Computed values

| compound | space group | functional | remark | ΔEf [eV atom⁻¹] | observed |
|---|---|---|---|---|---|
| ZnSiO3 | Imm2, #44 | SevenNet-l3i5+D3(BJ) (machine-learned potential) | - | -2.1 | ZnSiO3 (phase not stated): formation enthalpy = -2.555 eV/atom (298 K) |
| FeCSe3 | R-3c, #167 | DFT (PBEsol) | - | 0.3 | - |
| olivine FePO4 | Pnma, #62 | rSCAN | not the ground state; doubtful: it includes the strain energy of another functional's geometry | -2.1 | formation enthalpy = -299.6 kcal/mol (heterosite) |
| PCl5 | P21/c, #14 | PBE+D3(BJ) | - | -0.7 | PCl5 (P4/n): formation enthalpy = -106 kcal/mol (relative to white phosphorus) |
| SnTi2O6 | C222, #21 | DFT (PBEsol) | - | -2.3 | - |
| HfTiF8 | P2 | DFT-LDA | doubtful: it includes the strain energy of another functional's geometry | -3.7 | - |
| AgPt2SbO4 | Immm, #71 | DFT (PBE) | doubtful: it includes the strain energy of another functional's geometry | -0.2 | - |
| WMoO5 | I4mm | LAK | doubtful: it includes the strain energy of another functional's geometry | -2.1 | - |
| SrBaDySbO6 | F-43m | MACE-MPA-0 (machine-learned potential) | - | -2.8 | - |
| Pd2In2Bi | P3m1 | PET-OMat-S (machine-learned potential) | - | -0.3 | - |
| monoclinic RuP4 | - | PET-MAD-S 1.6 (machine-learned potential) | - | -0.5 | - |
| BiTaSe4 | P-6m2 | rev-vdW-DF2 | doubtful: it includes the strain energy of another functional's geometry | -0.3 | - |
| TiPdS4 | P2/m, #10 | rVV10 | - | -0.8 | - |
| Pb2ZrNbO6 | P4/mmm, #123 | DFT (PBE) | doubtful: it includes the strain energy of another functional's geometry | -2.2 | - |
| TiMoN | C2, #5 | DFT (PBEsol) | - | -1.0 | - |
| Bi2TaPO8 | Cm | DFT (PBEsol) | doubtful: it includes the strain energy of another functional's geometry | -2.0 | - |